We ran DFT (PBE) on SrCoSO (Cmcm, orthorhombic) (in the BaCoSO lattice) and found that its mean distance to the nearest neighbour is 2.282 Å and its mean distance from the Sr site to its 10 nearest neighbours is 3.110 Å.